Calculated properties

## cubic aluminum monophosphide, +2.4% biaxial strain in the (001) plane, other dimensions held
GW (G0W0@PBE) results
theoretical minimum direct energy gap: 3.708 eV
experiment: unstrained AlP (F-43m): smallest direct gap 3.62 eV

## ZB gallium monoarsenide, at 1 GPa
GW (G0W0@PBE) results
theoretical minimum direct energy gap: 1.107 eV
experiment: GaAs (sphalerite, F-43m) at ambient pressure: band gap 1.42 eV (298 K)